{"compound": "HgTe", "space_group": "F-43m", "system": "(110) surface, 6.9 Å film", "method": "PW91", "remark": "doubtful: it includes the strain energy of another functional's geometry", "surface energy σ [J/m2]": 0.13}
{"compound": "ordered InTe0.25Se0.5S0.25", "space_group": "P3m1", "method": "PBE+D3(BJ)", "unit-cell edge length a [Å]": 4.070, "c [Å]": 16.81}
{"compound": "Bi3TeSe2", "space_group": "P3m1", "system": "neutral selenium vacancy defect (site 3 of 4), 36-atom cell", "method": "rev-vdW-DF2", "mean radial shift ⟨Δr⟩ of the defect's first neighbours (negative if inward) [Å]": -0.118, "maximum host-atom displacement Δr_max [Å]": 0.215}
{"compound": "BeSnP2", "space_group": "I-42d", "method": "DFT-PBE", "V/N [Å^3/atom]": 20.1}
{"compound": "Ti-Ta-Re compound TiTaRe2", "space_group": "Fm-3m", "system": "(110) surface plane, 8.9 Å film", "method": "PET-MAD-S 1.6 (machine-learned potential)", "surface energy σ [J/m2]": 3.31}
{"compound": "ordered In0.5Ga0.5Sb", "space_group": "Cm", "method": "DFT-PBEsol", "lowest optical phonon frequency at Γ (imaginary shown as negative) [cm-1]": 41.88}
{"compound": "Hf2TaS5Se", "space_group": "Cm", "method": "DFT-r2SCAN", "theoretical band gap [eV]": 0.00}
{"compound": "Ge2BiSbTe4Se", "space_group": "Cm", "method": "DFT-r2SCAN", "remark": "doubtful: it includes the strain energy of another functional's geometry", "ΔEf [eV per atom]": -0.09}
{"compound": "Ta2O5 (tantalum oxide)", "space_group": "Pmmn", "system": "substitutional molybdenum on the tantalum site, 25% Mo", "method": "HSEsol", "remark": "doubtful: the moment doesn't fit the electron count, so bands are partly filled on this k-mesh", "theoretical maximum gap around the Fermi energy [eV]": 1.427, "theoretical E_gap (HOMO-LUMO) [eV]": 0.000, "net spin magnetisation per cell [μB]": 0.877, "maximum local spin moment [μB]": 0.808, "measured": "Ta2O5 (phase not stated): band gap 4.0 eV (n-type)"}
{"compound": "Zn2Cd4Se3Te3", "space_group": "Cm", "method": "HSE06@PBE", "theoretical band gap [eV]": 1.06}
{"compound": "wurtzite MgTe", "system": "(11-20) surface plane, 11.4 Å film", "method": "DFT-r2SCAN", "conduction band minimum below the vacuum level [eV]": 2.86}
{"compound": "2H-WSSe", "system": "isolated sheet, 3 layers", "method": "r2SCAN+rVV10", "electron band mass [m_e]": 0.33}